First-principles data

Task: estimate the r2SCAN ΔSCF result for V$_\text{O}$–Ba$_\text{Hf}$ in monoclinic hafnia [P2$_1$/c] (charge -2, on the O site with 3 Hf at 2.04 to 2.14 Å, atom: Ba with 8 O at 2.39 to 3.37 Å, part of the defect) (remark: such values missed their lab check, which had only other elements).
Answer: Ba 3d core-level binding energy shift relative to substitutional Ba on the Hf site in charge state -2 0.04 eV, initial-state contribution to the Ba 3d core-level shift relative to substitutional Ba on the Hf site in charge state -2 0.38 eV and final-state relaxation contribution to the Ba 3d BE shift (reference: Ba on the Hf sublattice at charge -2) -0.34 eV